Calculated properties

the transition state for the oxidative addition reaction Rh(CH2CHCH2)(CO) + HF → RhH(CH2CHCH2)F(CO) in the gas phase (reaction path with spin multiplicity 1) was studied in ωB97X-D3(BJ), where its absolute frequency of the imaginary mode equals 988 cm-1 and its Hirshfeld charge of the first reactant fragment equals 0.28 e. N2H4* → 2 NH2* on Ir(211) with 1.6 EtCp/nm² preadsorbed (slab cell with a surface area of 1.82 nm²) was studied in optB88-vdW//rev-vdW-DF2 (remark: not checked against measurements), where its surface reaction energy ΔE, each adsorbate in its own cell equals -2.50 eV. Within r²SCAN+rVV10//rev-vdW-DF2, the reaction Ni(tmeda)Cl2* → NiCl2* + tmeda* on Ni/Si-terminated NiSi(111) precovered with 2.6 N(CH3)2 per nm² (1.54 nm² cell, tmeda: tetramethylethylenediamine) (remark: the same calculation in rev-vdW-DF2 missed its lab check on clean surfaces' barriers; an adsorbed state may be short-lived; the path may rise further; only an estimate, as no saddle converged; may be bound too weakly, as this method favours another spin; the top lies below the separated reactants or products) is found to have an activation barrier relative to the adsorbed reactant of -0.33 eV. A Zn atom (with a share of the trapped electrons; neighbours O at 2.07, 2.18, 2.26 and 2.38 Å; nearest metal In at 2.68 Å; 5.28 Å from the defect) at interstitial H (charge -1; as a hydroxyl; nearest metals In at 2.3 Å, Zn at 2.3 Å, Zn at 2.6 Å, In at 2.7 Å and In at 2.8 Å) in amorphous In-Ga-Zn oxide (In:Ga:Zn = 3:1:1) was studied in r²SCAN ΔSCF (remark: not checked against measurements; a learned potential made the glass; it may ionize in a larger cell; metals trap two of the electrons, and in HSE06 such forms are almost never as stable as charge +1; without the cell's charged background, about 0.2 eV higher per unit of positive charge), where its Zn 2p chemical shift in binding energy, referenced to the average of all Zn sites in the defect-free film equals 0.09 eV. Within HSE06 ΔSCF on r²SCAN geometries, an a-InGaZnO4 model prepared by cooling at 3 K/ps (pristine) (remark: such values missed their lab check; a learned potential made the glass) is found to have a change in the mean O 1s − In 3d binding-energy difference relative to crystalline In2O3, highest of 8 quenched samples of 0.18 eV, a sample-to-sample variation (1σ) of the shift in the average O 1s minus In 3d binding-energy separation for 8 quenched samples of 0.07 eV, an ensemble-mean change over 8 quenched samples in the average O 1s minus Zn 2p binding-energy separation relative to crystalline ZnO of -0.29 eV, a minimum over 8 quenched samples of the change in the average O 1s minus Zn 2p binding-energy separation relative to crystalline ZnO of -0.41 eV, a change in the mean O 1s − Zn 2p binding-energy difference relative to crystalline ZnO, highest of 8 quenched samples of -0.11 eV and a sample-to-sample variation (1σ) of the shift in the average O 1s minus Zn 2p binding-energy separation for 8 quenched samples of 0.1 eV. subsurface interstitial O under the Ru/Si-terminated CsCl-type RuSi(110) surface (7 O adatoms per cell (9.6 nm⁻²), the most weakly bound one moved to its preferred subsurface site no deeper than 2.15 Å while the rest remain adsorbed) was studied in BEEF-vdW on rescaled rev-vdW-DF2 geometries (remark: the same calculation in rev-vdW-DF2 missed its lab check on pure metals; the layer reconstructs the surface, and other reconstructions may be lower; a whole plane shifted sideways, so it may depend on the slab's size; metastable, as a structure with another adatom moved lies lower; reference state: metastable, as a structure with another adatom moved lies lower), where its energy referenced to oxygen adsorbed on the surface equals 0.80 eV. A C atom (in C2H4O; bonded to 3 H and C) of reacted MeCHO (turned into C3H7O (with CH3 from the slab, on Si)) on amorphous SiO2 terminated with 2.1 OSiMe3 and 2.1 OH per nm² (adsorbed at a surface density of 0.69 × 10¹⁴ per cm²) was studied in r²SCAN ΔSCF on r²SCAN+rVV10 geometries (remark: its lab check passed, but had no case like this; one small patch, and a learned potential made the glass; the surface is metastable, as it has a lower form; other products may be lower), where its EB(C 1s) (adsorbate-free surface E_vac = 0, calibrated to one experimental line) equals 289.77 eV. A nearest-neighbor P_{Si}–Ti_{Hf} pair in hafnon (HfSiO4) (charge -2, spin 1/2, about C1 symmetry, nucleus: O with 1 Si at 1.62 Å, 1 Ti at 2.05 Å and 1 Hf at 2.21 Å, 2.05 Å from the atom with the most spin) was studied in DD-PBE0 on HSE06 geometries (remark: the sign means little, as η is near 1), where its eQV_zz/h at the ¹⁷O nucleus equals 2.56 MHz. A surface Hf atom (bonded to 3 O and 3 F, and to C of the adsorbate; 2.7 Å below the adsorbate-free surface's top heavy atom) beside intact adsorbed CO on amorphous HfO2 with 6.7 F per nm² (coverage 0.84 per nm²) was studied in r²SCAN on r²SCAN+rVV10 geometries (remark: one small patch, and a learned potential made the glass; the surface is metastable, as it has a lower form), where its ground-state QTAIM charge of Hf equals 2.67 e and its Bader charge of Hf with the core hole (hole charge included) equals 2.84 e. A Zn atom (bonded to 4 O at 1.91 to 1.97 Å) in amorphous indium zinc oxide with an atomic In:Zn ratio of 1:2 (defect-free quenched configuration #4) was studied in HSE06 on r²SCAN geometries (remark: such values missed their lab check; a learned potential made the glass), where its nuclear quadrupole coupling constant C_Q of ⁶⁷Zn equals 20.6 MHz. Within r²SCAN ΔSCF, an O atom (bonded to 1 Si at 1.57 Å and 1 Mg at 1.84 Å with an angle of 123°; bonded to the added Mg; 4.6 Å into the amorphous SiO2 from the electrode's outer plane) at Mg on Si's site (3.2 Å into the amorphous SiO2 from the electrode's outer plane) in a stack of amorphous SiO2 between Mo(110) electrodes with 1.8 more O per nm² (remark: atoms' shifts narrowly missed their lab check; one small model of the interface; the stack has a lower, rebuilt form; includes a wider rearrangement of the stack; the shift's zero is unsure by a few tenths of an eV) is found to have an O 1s XPS chemical shift from the mean binding energy 3–5.5 Å from the metal electrode in defect-free amorphous SiO2 of -1.83 eV. Within HSE06-D3(BJ)//r²SCAN+rVV10, the etch step *In + *OH + HCl(g) → *In-Cl + H2O(g) (HCl turning OH into H2O; once the site has reacted with 1 HCl) on pristine (111) facet of bixbyite-phase In2O3 (A_cell = 1.78 nm²) is found to have a computed initial thin-slab band gap including surface states of 2.38 eV, a pre-reaction highest occupied energy level of the slab with respect to vacuum of -7.20 eV, a slab conduction band minimum (CBM) including surface states, relative to vacuum, before reaction of -4.82 eV, a computed thin-slab E_gap incl. surface states after reaction and desorption of any volatile product of 2.40 eV, a highest occupied energy level of the slab relative to vacuum after the reaction step and removal of any gaseous product of -7.48 eV and a lowest unoccupied energy level of the slab relative to vacuum after the reaction step and removal of any gaseous product of -5.07 eV. Migration of the He interstitial in Pd2Si (P-62m, No. 189) was studied in PBEsol on rescaled r²SCAN geometries (remark: not checked against measurements), where its Em (3D diffusion, without ZPE) equals 1.92 eV and its energy barrier to diffusion in 3D with zero-point vibrational energy from r2SCAN equals 1.92 eV. Within DFT-HSE06, a nearest-neighbor C_{S}–C_{S} pair in 2H-WS2 (2H polytype, at the measured lattice, charge -2, D3h symmetry, local vibrational mode: the highest of 5, shared by the defect's C and C, 2-fold degenerate) is found to have a vibrational frequency in the harmonic approximation of 738 cm-1. A Zn atom (bonded to 4 O; 3.58 Å from the defect) at interstitial H (charge -1; as H on metal; nearest metals Zn at 1.6 Å, Ga at 1.8 Å, Zn at 2.9 Å, Ga at 3.0 Å and Ga at 3.3 Å) in amorphous In-Ga-Zn-O (In:Ga:Zn = 1:1:2) was studied in DFT-r2SCAN (remark: not checked against measurements; a learned potential made the glass; usually not the lowest form at this charge; includes a lasting rearrangement of the glass; without the cell's charged background, about 0.2 eV higher per unit of positive charge; with the core hole its sign may differ), where its Zn 1s binding energy shift in the initial-state approximation, relative to the Zn mean in the pristine film equals 0.05 eV and its initial-state Zn 1s core-level binding energy shift relative to the same atom in the defect-free structure equals -0.35 eV. Al diffusion along the Σ3 (110) twist grain boundary in bcc Mo was studied in DFT-r2SCAN (remark: this method missed its lab check), where its sum of migration energy along [1-12] and any defect formation energy equals 3.80 eV, its sum of migration energy along [1-1-1] and any defect formation energy equals 3.54 eV, its minimum activation energy over directions, referenced to bulk diffusion equals -0.91 eV and its Qgb,min − Q_bulk + E_seg equals -0.88 eV. Within DFT-r2SCAN, an In atom (bonded to 5 O; to 6 O without the defect; 3.40 Å from the defect) at interstitial H (charge -1; as a hydroxyl; nearest metals Zn at 2.6 Å, In at 2.7 Å, Ga at 2.8 Å, In at 2.9 Å and In at 2.9 Å) in amorphous In-Ga-Zn oxide (In:Ga:Zn = 5:1:6) (remark: not checked against measurements; a learned potential made the glass; it may ionize in a larger cell; metals trap two of the electrons, and in HSE06 such forms are almost never as stable as charge +1; without the cell's charged background, about 0.2 eV higher per unit of positive charge; with the core hole its sign may differ) is found to have an In 1s binding energy shift in the initial-state approximation, relative to the In mean in the pristine film of 0.05 eV and an initial-state In 1s core-level binding energy shift relative to the same atom in the defect-free structure of -0.10 eV. Within optB88-vdW//rev-vdW-DF2, cyclo[CCHCHCHCH] adsorbed on Al-terminated γ-TiAl(110) precovered with 15.3 Al per nm² (1.37 nm² cell) (remark: the same calculation in rev-vdW-DF2 missed its lab check on clean surfaces) is found to have an E_form using CH4 gas and H2 gas as references of 5.20 eV and a ΔE_ads relative to the clean surface (positive = weaker adsorption) of -0.60 eV. Within DFT-r2SCAN, a nearest-neighbor Al_{C}–H_{i} pair in cubic diamond (C) (N↑ − N↓ equivalent to 1 μB at q = -1 and 0 μB at q = -2) (remark: the pair isn't bound at some charges; such barriers missed their lab check, and real ones can be far lower) is found to have a classical electron-capture energy barrier from the crossing of the configuration-coordinate curves, initial charge -1 of 0.03 eV and a Marcus barrier for conduction-band electron capture by the -1 charge state of 0.03 eV. outward migration of oxygen at the Si/Ti-terminated (210) surface of TiSi (axes b < c < a, the most weakly bound atom of an adsorbed layer of 5.1 O atoms/nm² (5 per cell), with the others left on the surface, from its most stable site up to 2.15 Å deep to that on the surface) was studied in r²SCAN+rVV10 on rescaled rev-vdW-DF2 geometries (remark: not checked against measurements; the saddle leads to a state with a displaced host atom), where its energy barrier for the entire pathway, neglecting zero-point vibrational energy equals 0.54 eV. Within LAK with a full core hole on r²SCAN geometries, an O atom (neighbours Ga at 1.87 Å (which has 4 O), Ga at 1.88 Å (4 O), Ga at 1.97 Å (4 O); 1.99 Å from the defect) at an O vacancy (charge +2; the missing O was bonded to 1 In and 2 Ga; nearest metals Ga at 2.1 Å, Ga at 2.3 Å, In at 2.4 Å, Ga at 3.1 Å and Ga at 3.2 Å) in amorphous indium gallium oxide with an atomic In:Ga ratio of 1:5 (broadening of 1 eV, energy axis shifted so the ZnO peak matches experiment) (remark: such values missed their lab check; a learned potential made the glass; includes a lasting rearrangement of the glass) is found to have a photon energy at which the O K-edge absorption cross section first reaches 0.25 Mb of 532.88 eV, an O K-edge absorption centroid position in the 528–548 eV window of 538.98 eV, a location of the 1st of 2 maxima in the O K-edge absorption cross-section of 534.6 eV and an E_peak (O K-edge XAS, 2nd of 2 peaks) of 539.7 eV. Within DFT-r2SCAN, an O atom (bonded to 1 In and 2 Ga; to 3 In and 1 Ga without the defect; 2.57 Å from the defect) at interstitial H (charge -1; as H on metal; nearest metals In at 1.8 Å, Ga at 1.9 Å, In at 2.5 Å, Zn at 2.6 Å and In at 3.2 Å) in amorphous In-Ga-Zn oxide (In:Ga:Zn = 2:3:1) (remark: not checked against measurements; a learned potential made the glass; usually not the lowest form at this charge; without the cell's charged background, about 0.2 eV higher per unit of positive charge; with the core hole its sign may differ) is found to have an O 1s binding energy shift in the initial-state approximation, relative to the O mean in the pristine film of 0.20 eV and an initial-state O 1s core-level binding energy shift relative to the same atom in the defect-free structure of -0.08 eV. Within DFT-HSE06, a Ca_{i} center in rhombohedral perovskite LaAlO3 (minimum-energy geometry along the jump path) (remark: rough, as the host's stress is far from linear; a rival form or path lies close; not checked against measurements) is found to have a ΔV_rel (q = +2, EF = EV) of 25.2 Å3 and a charge-state +2 relaxation volume, Fermi level pinned to the conduction band edge of 22.2 Å3. non-polar orthorhombic (Pbcn) HfO2 with Y on 3.12% of the cation sites and V on 3.12% of the cation sites (stress-free, one quasi-random Hf30YVO64 cell) was studied in DFT-PBEsol (remark: not checked against measurements), where its shortest cell edge in the pseudocubic setting equals 4.907 Å, its middle pseudocubic lattice parameter equals 5.190 Å and its longest edge of the pseudocubic cell equals 5.710 Å. An O atom (bonded to 3 In at 2.00 to 2.19 Å) in amorphous indium gallium oxide with an atomic In:Ga ratio of 2:1 (defect-free quenched configuration #8) was studied in HSE06 on r²SCAN geometries (remark: such values missed their lab check; a learned potential made the glass), where its ¹⁷O quadrupole coupling C_Q (eQV_zz/h) equals 4.96 MHz. Vacancy-mediated Ta diffusion in RuTi (Pm-3m, No. 221) (Ti-site species + V_Ti pair, chemical-potential range cut off by elemental precipitation or spontaneous vacancies, stability against other compounds not imposed) was studied in DFT-r2SCAN (remark: this method missed its lab check; diffusion in real samples may be far faster), where its activation energy of diffusion with equilibrium vacancies, Ru-rich equals 5.40 eV and its activation energy of diffusion with equilibrium vacancies, Ti-rich equals 7.10 eV. An O atom (bonded to 1 In, 1 Ga and 1 Zn; 2.13 Å from the defect) at interstitial H (charge +1; as a hydroxyl; nearest metals Zn at 2.4 Å, In at 2.7 Å, In at 2.7 Å, Zn at 2.9 Å and Zn at 3.0 Å) in amorphous In-Ga-Zn oxide (In:Ga:Zn = 2:1:3) was studied in DFT-r2SCAN (remark: such values missed their lab check; a learned potential made the glass), where its ¹⁷O quadrupole coupling C_Q (eQV_zz/h) equals 4.12 MHz and its electric field gradient asymmetry parameter equals 0.52. Within RPBE, TiN (Fm-3m) (in tension along [221], other stresses relaxed) (remark: past the first instability in r2SCAN) is found to have a true stress at 12.5% elongation of 39.8 GPa. An O atom (bonded to 3 In and 1 Zn; 2.80 Å from the defect) at an O vacancy with one H 3.7 Å away (charge -1; as H on metal; the missing O was bonded to 1 In and 2 Zn; the metals nearest to the vacant site are Zn at 1.7 Å, In at 1.8 Å, Zn at 1.8 Å, Zn at 3.0 Å and In at 3.4 Å) in amorphous indium zinc oxide with an atomic In:Zn ratio of 2:1 was studied in LAK on r²SCAN geometries (remark: such values missed their lab check; a learned potential made the glass; it may ionize in a larger cell; metals trap two of the electrons, and in HSE06 such forms are almost never as stable as charge +1), where its ¹⁷O quadrupole coupling C_Q (eQV_zz/h) equals -2.18 MHz. Within HSE06 on r²SCAN geometries, an O atom (bonded to 1 In, 1 Ga and 2 Zn; 3.27 Å from the defect) at an O vacancy (charge 0; the missing O was bonded to 3 In; nearest metals In at 1.7 Å, In at 2.1 Å, In at 2.5 Å, In at 3.1 Å and In at 3.1 Å) in amorphous In-Ga-Zn-O (In:Ga:Zn = 4:1:1) (remark: such values missed their lab check; a learned potential made the glass; it may ionize in a larger cell) is found to have a ¹⁷O quadrupole coupling C_Q (eQV_zz/h) of 2.18 MHz. Within DFT-r2SCAN, an O atom (bonded to 4 Zn at 1.91 to 2.26 Å) in amorphous indium zinc oxide with an atomic In:Zn ratio of 1:5 (defect-free quenched configuration #5) (remark: such values missed their lab check; a learned potential made the glass) is found to have a ¹⁷O quadrupole coupling C_Q (eQV_zz/h) of -2.07 MHz and an electric field gradient asymmetry parameter of 0.65. A free-standing 0.48 nm thick (110) film of ZrSi2 (Cmcm) (8 atomic layers, both faces Si-terminated and cut 0.37 Å above the next Si layer, 300 K, current along [1-10]) was studied in RPBE on rescaled r²SCAN geometries (remark: not checked against measurements; partly reconstructed from the ideal cut), where its Sharvin conductance per width GSh/W at a Fermi-level offset of -0.2 eV equals 1.73 G₀/nm, its Sharvin conductance per width GSh/W at a Fermi-level offset of -0.1 eV equals 1.81 G₀/nm, its Sharvin conductance per width GSh/W at a Fermi-level offset of +0.1 eV equals 2.01 G₀/nm and its Sharvin conductance per width GSh/W at a Fermi-level offset of +0.2 eV equals 2.31 G₀/nm.